First-principles data

crystal  space group  system  functional  remark  result
Nd4AsTe3  Cmmm  -  PBEsol  -  E_form -1.51 eV atom⁻¹
Ga3ZnLa  I4mm  spin-orbit: if heavy  r2SCAN with the coupling to phonons  -  r2SCAN electronic specific heat coefficient γ, including any spin-orbit correction 3.56 mJ/(mol K²)
ZnNa2S2  Ibam  (010) surface plane  r²SCAN  -  valence band maximum below the vacuum level 5.00 eV
InNd3C  Pm-3m  -  r2SCAN+rVV10, for the best-conducting or the mean polarisation  above a zero of ε1 at 0.30 eV that is too damped to count  energy ħω_pl of the lowest plasma resonance (highest-conductivity or mean polarisation) 7.36 eV
Au5AgSi  P4/mmm  -  r2SCAN+D4  -  calculated density 15.31 g/cc; formation energy with respect to competing phases 6 meV atom⁻¹; total density of states (TDOS) at EF 0.28 per eV per atom
MoZnCuO5  C2/m  -  r2SCAN+U  -  compression modulus 56 GPa
β-NaFeO2-type magnesium silicon nitride  -  -  strained cells' stresses (r2SCAN)  -  longitudinal elastic constant supplied to AMSET 338 GPa
X2 phase yttrium orthosilicate  -  (11-1) surface plane  r2SCAN+rVV10  -  γ_surf 1.44 J/m2